B3LYP-D4/C-PCM with no outer waters gives aqueous [WO2(C6H5O)(OH)(H2O)2] (distorted octahedral, singlet, ligand bound by 1 phenolic O; ligand, in any protonation state: phenolate) a harmonic wavenumber of the highest-frequency mode of 3833 cm^-1.

r2SCAN gives a Zn atom (bonded to 4 O; 2.15 Å from the defect) at an O vacancy (charge +2; the missing O was bonded to 2 Ga and 2 Zn; nearest metals Zn at 1.6 Å, Zn at 2.1 Å, Ga at 2.4 Å, Ga at 2.9 Å and Zn at 3.1 Å) in amorphous Ga-Zn oxide (Ga:Zn = 1:2) (remark: such values missed their lab check; a learned potential made the glass; includes a lasting rearrangement of the glass) a ⁶⁷Zn C_Q of 38.7 MHz and an electric field gradient asymmetry parameter of 0.31.

transition-state theory on r2SCAN+rVV10 gives the reaction [C4H9S]* + Ta(NMe2)5 → NMe2* + [C4H9S]Ta(NMe2)4 (Ta(NMe2)5 = pentakis(dimethylamido)tantalum) at a full inhibitor layer of butanethiol (bound by BuSH → C4H9S* + ½ H2; 5.7 per nm²) on Ru(0001) (clean surface) (1.57 nm² cell, gas at 10 Pa) (remark: not checked against measurements; a surface atom is drawn up, over an unknown barrier; an inhibitor lifts off the surface, over an unknown barrier; from a constrained structure, not a true saddle; the final products' energy is unknown; with estimated vibrations) a log10 of net reaction events per site per second at 150 °C, disregarding competing reactions of -95.7, a log10 of net reaction events per site per second at 250 °C, disregarding competing reactions of -78.6 and a log10 of net reaction events per site per second at 350 °C, disregarding competing reactions of -67.0.

RPBE on rescaled r2SCAN geometries (VASP) predicts that Be substituting for Al at an intrinsic stacking fault (ISF) on (111) in Al (space group No. 225) (remark: not checked against measurements) has a segregation energy at the site closest to the fault plane (negative = bound) of 0.054 eV and an E_seg at the most stable site near the fault, negative for binding of -0.013 eV.

DD-PBE0 on r2SCAN geometries predicts that an extra Cs atom in hydrogenated amorphous silicon carbonitride (SiCN:H) with 39% H (charge +1, mean over cells) (remark: not checked against measurements; the glass is a bond-switching model) has an Em for migration 10 Å away from the lowest-energy site of 1.02 eV.

r2SCAN+rVV10 gives a gain peak (mostly the O-H stretch of OH bonded to two Al) in the infrared difference spectrum (after less before, reacting groups only, field normal to the surface, 20 cm-1 line width) of the step O-H* + Hf(MeCp)2Me(OMe) → O-Hf(MeCp)2(OMe)* + CH4 on hydroxylated α-Al2O3(0001) (15.3 bridging OH/nm²) (1.4 nm² cell) (remark: such values missed their lab check in r2SCAN+rVV10; the product may have lower forms) a vibrational frequency in the harmonic approximation of 3795 cm^-1.

rev-vdW-DF2 gives the band of the rock of SiH3 bonded to Ge (2 modes per cell) at the reacting site after the step SiH4(g) → SiH3* + H* (at two bonded surface atoms (bare Ge and bare Ge)) on H-terminated Ge(110) (apart from the reaction site) (1.4 nm² cell) (remark: the product may have lower forms) a harmonic vibrational frequency (intensity-weighted average) of 481 cm^-1.

transition-state theory with Eckart tunneling on ωB97M-V//ωB97X-D3(BJ) predicts that the gas-phase reaction Ru(cyclo[CHCHCHCHN])(EtCp) + SiH(NH2)3 → RuH(EtCp) + Si(NH2)3(cyclo[NCHCHCHCH]) (second reactant: a molecular model of a hydride on nitride; surface modeled: silicon nitride) (remark: not checked against measurements; in ωB97M-V at 300 °C it's limited by the products' separation, so only an upper bound; another of the model's groups binds in the highest saddle, which may lie too low) has a common logarithm of the limiting high-pressure reaction probability per collision at 100 °C of -25.1, a common logarithm of the limiting high-pressure reaction probability per collision at 200 °C of -19.5, a common logarithm of the limiting high-pressure reaction probability per collision at 300 °C of -15.9 and a common logarithm of the limiting high-pressure reaction probability per collision at 400 °C of -13.4.

transition-state theory on rev-vdW-DF2//r2SCAN+rVV10 gives the reaction O-H* + HfI4 → O-HfI3* + HI at a full inhibitor layer of butylphosphonic acid (bound by BuPO3H2 + OH* → PC4H10O3* + H2O; 3.3 per nm²) on amorphous HfO2 with 6.7 OH/nm² (1.19 nm² cell, gas at 10 Pa) (remark: not checked against measurements; from a constrained structure, not a true saddle; one patch of a glass that a learned potential made; the true top may be higher; with estimated vibrations) a log10 of net reaction events per site per second at 150 °C, disregarding competing reactions of -12.1, a log10 of net reaction events per site per second at 250 °C, disregarding competing reactions of -10.2 and a log10 of net reaction events per site per second at 350 °C, disregarding competing reactions of -8.9.

r2SCAN gives an O atom (bonded to 2 In and 1 Zn; 2.87 Å from the defect) at an O vacancy holding one H (charge +1; as H on metal; the missing O was bonded to 1 In, 1 Ga and 2 Zn; nearest metals Ga at 1.9 Å, Zn at 2.4 Å, Zn at 2.5 Å, In at 2.8 Å and Ga at 3.3 Å) in amorphous InGaZnO4 (cooled at 270 K/ps) (remark: not checked against measurements; a learned potential made the glass; without the cell's charged background, about 0.2 eV higher per unit of positive charge; with the core hole its sign may differ) an initial-state chemical shift of the O 1s binding energy from its mean in the defect-free film of -0.46 eV and a change in the atom's initial-state O 1s binding energy on introducing the defect of 0.34 eV.

RPBE//rev-vdW-DF2 predicts that an ethylbenzene adlayer on Mo(321) (1.67 nm² cell, PhEt: ethylbenzene) (remark: not checked against measurements) has an average chemisorption or physisorption energy per adsorbate at 0.6 per nm², negative if bound of -0.94 eV, an average chemisorption or physisorption energy per adsorbate at 1.2 per nm², negative if bound of -0.83 eV, an average chemisorption or physisorption energy per adsorbate at 1.8 per nm², negative if bound of -0.80 eV and an average chemisorption or physisorption energy per adsorbate at 2.4 per nm², negative if bound of -0.25 eV.

PBE0-D3(BJ)//ωB97X-D3(BJ) gives gaseous OtBu (name: tert-butoxyl radical) (remark: this method's mean absolute error is over its lab check's limit) an EA_adiab of 1.66 eV.

PBEsol on HSE06 geometries predicts that Zn on Si's site in alpha-quartz SiO2 (space group P3221) (charge -1, spin 1/2, about C2 symmetry, nucleus: O with 2 Si at 1.61 to 1.63 Å, 2.56 Å from the atom with the most spin, mean of 2 alike) has an isotropic ¹⁷O hyperfine constant A_iso of 0.22 MHz, an anisotropic ¹⁷O hyperfine coupling constant b (A∥ = a + 2b) of -1.56 MHz, a ¹⁷O nuclear quadrupole coupling e²Qq/h of -4.74 MHz and a ∫(ρ↑ − ρ↓) dV over the atom's Voronoi cell of 0.009 electrons.

LAK on r2SCAN geometries predicts that an O vacancy holding one H (charge 0; as H on metal; the missing O was bonded to 2 In and 1 Ga; nearest metals In at 1.7 Å, In at 2.0 Å, Ga at 2.2 Å, Zn at 3.4 Å and Zn at 3.5 Å) in amorphous 1:3:2 indium-gallium-zinc oxide (remark: not checked against measurements; a learned potential made the glass; this form is never the stable one in HSE06) has an overall ESR hyperfine broadening from In, Ga and H nuclei (standard deviation σ) of 487.0 mT, an rms width of the whole ESR spectrum from In, Ga and H hyperfine coupling with the dominant nucleus omitted of 46.9 mT and a spin participation ratio (as a fraction of a cell of about 170 atoms) of 0.036.

HSE06 gives K6ZnBi5 (space group No. 59) (r2SCAN structure, axes a < c < b) (remark: without dispersion, so weakly bound layers or chains may lie too far apart; its Fermi surface is small, so slight doping could change this greatly) an average carrier speed at the Fermi level of 4.20 ×10⁵ m/s.

RPBE//PBE0-D3(BJ) gives the gas-phase reaction Co(Me-amd)2 → Co(Me-amd) + Me-amd (Me-amd: N,N'-dimethylacetamidinate) (remark: not checked against measurements; a ground state's spin is unsure) a ΔrH(298 K) of 315.0 kJ mol⁻¹.

r2SCAN gives wurtzite-type Al0.67Sc0.33N with lutetium substituted on 2.08% of the cation sites (stress-free, one quasi-random Al31Sc16LuN48 cell) (remark: the same calculation in r2SCAN+rVV10 missed its lab check) an ε∞ (E ⊥ c) of 5.00 and an electronic contribution-only relative permittivity ε∞,33, 3 ∥ c of 5.23.

r2SCAN+rVV10 predicts that monoclinic (P21/c) Hf0.5Zr0.5O2 with La on 6.25% of the cation sites, Y on 6.25% of the cation sites and compensating vacancies on 3.12% of the O sites (stress-free, one quasi-random Hf14Zr14La2Y2O62 cell) has an average QTAIM atomic charge of La of 2.14 e, an average QTAIM atomic charge of Hf of 2.71 e, an average QTAIM atomic charge of Zr of 2.67 e, an average QTAIM atomic charge of Y of 2.25 e and an average QTAIM atomic charge of O of -1.36 e.

HSE06 (partly with r2SCAN force constants) + T-matrix predicts that a Sb_Si center in zinc-blende SiC (charge +1) (remark: not checked against measurements; the defect's scattering is probably a little low; a weak resonance can come from the cell's size; from a small supercell, whose images affect the defect strongly) has a ν_res for phonon scattering of 4.9 THz.

ωB97M-V/C-PCM//B3LYP-D4 predicts that the aqueous cleavage of the Hf-O bond of Hf(OH)3-OZr(OH)3 (a cluster model of doped or mixed HfO2) by H3PO4 (3 further explicit waters, etchant at 1 mol/L, an alternative to the lowest path found, a path on which the metal first binds the new group) (remark: this method missed its lab check; the metal has fewer neighbors than in many solids, so may react far more easily than its film; the metal may hold too few waters; ωB97M-V's barriers on metals are below measured ones; forms with a further bridge, which can be much lower, were left out) has a ΔG‡ at 25 °C (maximum rise in G from the reactants or any prior minimum) of 131.2 kJ mol⁻¹.

rev-vdW-DF2 predicts that Ru_5 cluster on 1L-WSe2 (lowest form found, unreacted with the surface) (remark: the same calculation in r2SCAN+rVV10 missed its lab check) has a binding energy per atom relative to isolated adatoms (positive = bound) of 1.67 eV, a detachment energy of one atom to an isolated adatom of 2.62 eV, a ΔE per atom relative to bulk metal of 2.97 eV and a mean adsorption energy per atom relative to free atoms (positive = exothermic) of 4.19 eV.

rev-vdW-DF2 predicts that Al(iPr-amd)Cl2 on the Al/Ni-terminated NiAl(110) surface (iPr-amd: N,N'-diisopropylacetamidinate) has a ΔZPVE on adsorption of 0.03 eV, a net charge of the adsorbed species by Bader analysis of -0.37 e, an adsorption-induced work function change at a coverage of one adsorbate per 1.64 nm² of -0.72 eV and a maximum harmonic vibrational wavenumber of the adsorbate of 3110 cm^-1.

r2SCAN + one-dimensional multiphonon theory with HSE06 coupling gives a P_Si center in HfSiO4 (space group No. 141) (net spin 1 μB at charge 0 and 0 μB at charge -1) (remark: one charge is never the lowest (negative U); it has rearranged away from the named sites; one vibration describes it poorly; near or past the s-wave limit, so it only shows fast capture; such values missed their lab check badly, and real capture can be far faster) a direct MPE electron capture cross section at 300 K (initial charge 0) of 2e-12 cm².

r2SCAN+rVV10 predicts that a substrate-free Hf0.5Zr0.5O2 film with a thickness of 5 cation layers, cut parallel to the (111) plane of the polar Pca21 crystal (polar axis c, Hf and Zr in alternate planes, at -1.5% biaxial strain, bare) (remark: not checked against measurements; includes the effect of the field from its faces' net charge) has an excess stress per surface in the direction of the 7.04 Å cell edge (positive values tensile) of 3.25 N/m, a half the slab's total excess 2D stress perpendicular to the 7.04 Å lattice vector (tensile positive) of 4.17 N/m and a per-face excess shear stress magnitude along the 7.04 Å cell vector of 0.43 N/m.